Simulation summary

compound & space group & functional & V/N [Å³ per atom] \\
\hline
AsS3 & R-3c & r²SCAN+rVV10 & 28 \\